Computed values

wurtz-stannite CdLi2S4Si
functional: DFT-r2SCAN
energy spacing of the two uppermost valence bands: 0.13 eV